First-principles data

r2SCAN+SOC predicts that the (110) surface of SrRh2SiGe (space group P4/nmm) (6.3 Å film) (remark: doubtful: it includes the strain energy of another functional's geometry) has a γ$_{surf}$ of 1.16 J m⁻².

HSEsol predicts that a (101)-oriented surface of Al1 Pb2 Zr5 (space group I4/mcm, #140) (12.3 Å film) (remark: doubtful: it includes the strain energy of another functional's geometry) has a γ$_{surf}$ of 1.75 J m⁻².

MEAM (force field) predicts that a (11$\bar{2}$0)-oriented surface of Cu6 Pt1 (space group R$\bar{3}$, #148) (10.2 Å film) has a γ$_{surf}$ of 1.48 J m⁻².

r2SCAN meta-GGA gives a (001)-oriented surface of C2 Rh1 U2 (space group I4/mmm, #139) (6.2 Å film) (remark: doubtful: the cell isn't fully relaxed) a γ$_{surf}$ of 2.06 J m⁻².

DFT (PBEsol) gives a (110)-oriented surface of Mo5 Ta4 Ti1 (space group P4/mmm, #123) (6.8 Å film) a γ$_{surf}$ of 2.93 J m⁻².

r2SCAN meta-GGA gives a (001)-oriented surface of Hg1 Rb1 Sb1 Se3 (space group P2$_{1}$/c, #14) (8.4 Å film) a γ$_{surf}$ of 0.18 J m⁻².

BEEF-vdW gives a (010)-oriented surface of In2 P1 Sb1 (space group P2$_{1}$/m, #11) (8.3 Å film) (remark: doubtful: it includes the strain energy of another functional's geometry) a γ$_{surf}$ of 0.42 J m⁻².

r2SCAN meta-GGA gives a (100)-oriented surface of B2 C1 Y1 (space group Pbam, #55) (13.4 Å film) a γ$_{surf}$ of 2.46 J m⁻².